PET-OMat-S (machine-learned potential) predicts that MgCd₃Hf₄Bi₄ intermetallic (Amm2) has a formation energy of -0.11 eV per atom.
SOGGA predicts that Hf3Ta3In2 (I4mm) has a formation energy of -0.11 eV per atom.
r²SCAN gives Sr₄N₂FCl (R3̄m) a formation energy of -1.90 eV per atom.
SevenNet-0 (machine-learned potential) gives NdRu₂CP (Cmcm) a formation energy of -0.67 eV per atom.